| compound | case | theory | remark | energy of segregation from the most favorable bulk Mo site (negative for exothermic segregation) [eV] |
|---|---|---|---|---|
| interstitial O at the asymmetric 61.9° grain boundary (1 -5 5)/(-7 -1 1) (Σ17) in bcc Mo | site ranked 57 of 60 from the most stable by a learned potential, 0.71 solute atoms per nm² | r²SCAN | not checked against measurements | -0.53 |